Computed values

* L12 ScPd3(110) surface, ScPd-terminated, with 2 Pd beneath: DFT-r2SCAN work function Φ 3.66 eV